First-principles data

orthorhombic MoAl2 (Cmcm, no. 63) by r²SCAN -> lattice constant a 3.686 Å, unit-cell edge length b 13.29 Å, c-axis length 3.678 Å, density 5.525 g/cm3, average nearest-neighbor distance 2.619 Å, minimum distance between any two atoms 2.604 Å
monoclinic NaH2I (P2_1/m, no. 11), Ca on the Na site, dopant: Ca, 25% by r2SCAN+D3(BJ) -> lattice constant a 4.516 Å, unit-cell edge length b 4.409 Å, c-axis length 9.092 Å, average distance from the dopant site to its 2 nearest neighbors 2.176 Å, relative change in mean atomic volume -1.834 %
A15 Nb3Ge, Zn on the Ge site, sublattice concentration 1/8 by r²SCAN -> lattice constant a 5.147 Å, average distance from the dopant site to its 12 nearest neighbors 2.900 Å, relative change in mean atomic volume 0.041 %
monoclinic ZrSbSe (C2/m, no. 12), Pb on the Sb site, sublattice concentration 1/10 by r²SCAN -> lattice constant a 6.823 Å, unit-cell edge length b 13.23 Å, c-axis length 3.781 Å, average distance from the dopant site to its 6 nearest neighbors 3.041 Å, relative change in mean atomic volume 0.327 %
tetragonal ordered HgSe0.5Te0.5 (I-42d, no. 122), Sb on the Te site, sublattice concentration 1/8 by r²SCAN -> lattice constant a 6.345 Å, c-axis length 12.88 Å, average distance from the dopant site to its 4 nearest neighbors 2.727 Å, relative change in mean atomic volume -0.358 %
monoclinic ordered WGe0.5Si1.5 (P2_1/m, no. 11) by r²SCAN -> lattice constant a 4.563 Å, unit-cell edge length b 4.584 Å, c-axis length 7.930 Å, density 10.51 g/cm3, average nearest-neighbor distance 2.594 Å, β (conventional cell) 90.28 degrees
tetragonal MnGa2O4 (I-4, no. 82) by r²SCAN -> lattice constant a 4.730 Å, c-axis length 8.440 Å
monoclinic MgCd4SeTe4 (Cm, no. 8), As on the Te site (site 3 of 4), sublattice concentration 1/12 by r²SCAN -> lattice constant a 7.880 Å, unit-cell edge length b 4.553 Å, c-axis length 18.64 Å, average distance from the dopant site to its 4 nearest neighbors 2.565 Å, relative change in mean atomic volume -1.522 %